Simulation summary

Zn1 Zr5 (P4/mmm, No. 123) by MACE-MPA-0 (machine-learned potential) → volume 22 Å³ per atom
Cd1 Se2 Te2 Zn3 (R3m, No. 160) by DFT (PBEsol) → volume 27 Å³ per atom
zincblende MnN (F-43m, No. 216) by SCAN → volume 9 Å³ per atom
As1 Ga3 P2 (I-4m2, No. 119), biaxially strained by -1% in the (001) plane by PET-OMat-S (machine-learned potential) → volume 22 Å³ per atom